Calculated properties

r2SCAN+U gives RbFe2F6 (space group Imma) a theoretical density of 3.67 g/cm³ and a decomposition energy (negative if stable) of 3 meV/atom.
r2SCANh predicts that BiTaO4 (space group Cmc21) has a magnetic moment per atom of 0.00 Bohr magnetons per atom.
r²SCAN predicts that Na7Re2N7 (space group P-1) has a theoretical density of 3.69 g/cm³ and an atomisation energy per atom of 3.86 eV per atom.
r²SCAN gives Mg3Ti4Mo2N9 (space group I41/a) a theoretical density of 5.55 g/cm³, an atomisation energy per atom of 5.71 eV per atom and a density of states at the Fermi level of 0.272 per eV per atom.
r²SCAN gives LiCr5S8 (space group P-1) a magnetic moment per atom of 0.00 Bohr magnetons per atom.
r2SCAN+rVV10 predicts that CsAg2I3 (space group Cmcm) has a theoretical density of 5.18 g/cm³, a decomposition energy (negative if stable) of -6 meV/atom and an atomisation energy per atom of 2.70 eV per atom.
r2SCAN+rVV10 predicts that KFeBr4 (space group I41/a) has a theoretical density of 3.51 g/cm³, a decomposition energy (negative if stable) of 17 meV/atom and an atomisation energy per atom of 3.11 eV per atom.
r2SCAN+rVV10 predicts that Mg(BF4)2 (space group P-3m1) has a cell volume per atom of 11.2 Å3/atom.
GGA-PBE gives Sr5Sb3H (space group P63/mcm) a theoretical density of 4.65 g/cm³, a decomposition energy (negative if stable) of -40 meV/atom and an atomisation energy per atom of 3.03 eV per atom.
r2SCANh predicts that wurtzite AlN (space group P63mc) has a magnetic moment per atom of 0.00 Bohr magnetons per atom.
a study of an altermagnet's splitting in HSE06 (with r2SCAN+U+rVV10's k-mesh correction) gives Rh2O3(II)-type Fe2O3 a mean altermagnetic spin-splitting energy calculated with the HSE06 hybrid functional of 0.046 eV.
GGA-PBE predicts that Mg2TeS (space group Pna21) has a magnetic moment per atom of 0.00 Bohr magnetons per atom.